Computed values

MoO2Cl2, N substitutional on O (NO) (site 2 of 2) in a sheet, 12.5% N
functional: HSE06
CBM depth below vacuum: 7.32 eV